{"compound": "InAl31C16Se8S8", "space_group": "P1, #1", "method": "r²SCANh", "average volume per atom [Å3/atom]": 15.9}